First-principles data

rVV10 gives tetragonal CdCoS₂ (P4̄m2) (remark: not the ground state) a V/N of 21.1 Å^3/atom.
DFT (PBEsol) gives orthorhombic AuIn₃ (Pmm2) a V/N of 22.5 Å^3/atom.